{"formula": "(101) surface of α-cristobalite SiO₂ bearing 2.4 trimethylsiloxy and 2.4 OH groups per square nanometer", "case": "Cl atom (bonded to Si; accepting an H bond from O; one of 2 alike) of intact adsorbed SiCl2, adsorbed at a surface density of 0.61 × 10¹⁴ per cm²", "xc": "r2SCAN ΔSCF on r2SCAN+rVV10 geometries", "remark": "its lab check passed, but had no case like this; one of several forms of this termination; at best metastable, as a reacted form is lower", "Cl 2p3/2 BE (vs. E_vac of the adsorbate-free surface, one-point calibration to experiment) [eV]": 203.87}
{"formula": "clean a-HfO₂ slab", "case": "Cl atom (in Cl3Hf; bonded to Hf, and to Hf of the surface) of reacted HfCl4 (split into Cl3Hf (on Hf and O) and Cl (on Hf)), adsorbed at a surface density of 0.84 × 10¹⁴ per cm²", "xc": "PBEsol ΔSCF on r2SCAN+rVV10 geometries", "remark": "its lab check passed, but had no case like this; one small patch, and a learned potential made the glass; other products may be lower", "Cl 2p3/2 BE (vs. E_vac of the adsorbate-free surface, one-point calibration to experiment) [eV]": 205.02}
{"formula": "bare Au(111) surface", "case": "Cl atom (bonded to 3 Au of the surface) of the adsorbed product of the step MoCl5 → MoCl4* + Cl*, adsorbed at a surface density of 0.86 × 10¹⁴ per cm²", "xc": "r2SCAN ΔSCF on r2SCAN+rVV10 geometries", "remark": "its lab check passed, but had no case like this; the real surface's full reconstruction is left out; the product may have lower forms", "Cl 2p3/2 binding energy (referenced to the Fermi level, calibrated to one measured line) [eV]": 197.36}
{"formula": "bare Co(0001) surface", "case": "Cl atom (bonded to 3 Co of the surface; one of 4 alike) of reacted GeCl4 (split into Ge (on Co) and 4 × Cl (on Co)), adsorbed at a surface density of 1.19 × 10¹⁴ per cm²", "xc": "PBEsol ΔSCF on r2SCAN+rVV10 geometries", "remark": "its lab check passed, but had no case like this; other products may be lower", "Cl 2p3/2 binding energy (referenced to the Fermi level, calibrated to one measured line) [eV]": 198.66}
{"formula": "clean (010) surface of β-Ga₂O₃", "case": "Cl atom (bonded to Mo, and to Ga of the surface; one of 2 alike) of intact adsorbed MoO2Cl2, adsorbed at a surface density of 0.73 × 10¹⁴ per cm²", "xc": "PBEsol ΔSCF on r2SCAN+rVV10 geometries", "remark": "its lab check passed, but had no case like this; the surface is metastable, as it has a lower form; at best metastable, as a reacted form is lower", "Cl 2p3/2 BE (vs. E_vac of the adsorbate-free surface, one-point calibration to experiment) [eV]": 204.65}
{"formula": "distorted cubic TaN(100) without adsorbates", "case": "Cl atom (bonded to 2 Ta of the surface) of reacted SiCl2 (split into ClSi (on N and Ta) and Cl (on Ta)), adsorbed at a surface density of 0.65 × 10¹⁴ per cm²", "xc": "PBEsol ΔSCF on r2SCAN+rVV10 geometries", "remark": "its lab check passed, but had no case like this; the thin slab distorts; the surface is metastable, as it has a lower form; includes a rearrangement of the slab; the slab is probably too thin, so it may be 0.4 eV off; other products may be lower", "Cl 2p3/2 binding energy (referenced to the Fermi level, calibrated to one measured line) [eV]": 199.09}
{"formula": "bare Ge(100) p(2×2) surface with tilted dimers", "case": "Cl atom (bonded to Al, and to Ge of the surface) of intact adsorbed AlMe2Cl, adsorbed at a surface density of 0.78 × 10¹⁴ per cm²", "xc": "HSE06 ΔSCF on r2SCAN+rVV10 geometries", "remark": "its lab check passed, but had no case like this; at best metastable, as a reacted form is lower", "Cl 2p3/2 BE (vs. E_vac of the adsorbate-free surface, one-point calibration to experiment) [eV]": 203.77}
{"formula": "clean (0001) surface of β-Si₃N₄", "case": "Cl atom (bonded to Cl) of intact adsorbed Cl2, adsorbed at a surface density of 0.67 × 10¹⁴ per cm²", "xc": "PBEsol ΔSCF on r2SCAN+rVV10 geometries", "remark": "its lab check passed, but had no case like this; the surface is metastable, as it has a lower form; at best metastable, as a reacted form is lower; less sure, as electrons probably drifted into a level that the hole pulls down", "Cl 2p3/2 BE (vs. E_vac of the adsorbate-free surface, one-point calibration to experiment) [eV]": 204.39}